At the hybrid DFT (HSE06) level, the (110) surface of AlN [P42/mnm] (5.6 Å film) shows a calculated bandgap of 2.99 eV. Measurements on bulk AlN (hexagonal) find a band gap of 6.2 eV (300 K, direct).

According to PBEsol+D3(BJ), the (010) monoclinic Ga3Al2NP4 surface [No. 8] (slab thickness = 5.6 Å) (remark: doubtful: it includes the strain energy of another functional's geometry) has a γ_surf of 1.31 J m⁻².

At the rVV10 level, trigonal Mg2MnI6 [No. 162] shows a ΔEf of -1.18 eV atom⁻¹.

At the LDA+U level, the (110) monoclinic CaV3O8 surface [No. 12] (slab thickness = 4.7 Å) (remark: doubtful: it includes the strain energy of another functional's geometry) shows a γ_surf of 0.54 J m⁻².